Computed values

| formula | space group | case | method | n(589 nm) with SOC (for ħω < direct E_g) | SOC-included birefringence at 589 nm (if the photon energy is less than the direct gap) |
|---|---|---|---|---|---|
| pucherite (BiVO4) | - | gap: HSE06, wavelength: 589, thickness: 500 | r2SCAN with spin-orbit coupling, by independent particles and with the shift to HSE06's gap, at 589 nm | 2.53 | 0.081 |
| Ba8Bi15PO48 | P312 | gap: HSE06, wavelength: 589, thickness: 500 | r2SCAN with spin-orbit coupling, by independent particles and with the shift to HSE06's gap, at 589 nm | 2.09 | 0.095 |